Computed values

| compound | symmetry | theory | remark | mixing energy relative to LaIr2B2N and LuIr2B2N in the I4/mmm structure [meV/atom] |
|---|---|---|---|---|
| orthorhombic LaLuIr4B4N2 | Cmmm | HISS | doubtful: the cell and its end members may not have kept one structure | 7.631 |